Simulation summary

According to r²SCAN+D3(BJ), the (110) face of tetragonal MgPd₅Al₄ (P4/mmm, tetragonal) (6.4-Å-thick slab) has a surface energy of 1.69 J/m2.